Calculated properties

formula  symmetry  theory  energy of formation [eV/atom]
NaPd2  Fd-3m, cubic  r²SCAN  -0.2